## rutile-type SiO2
PBEsol+D3(BJ) results
remark: doubtful: it includes the strain energy of another functional's geometry
energy per atom referenced to the P1 structure: -90.35 meV per atom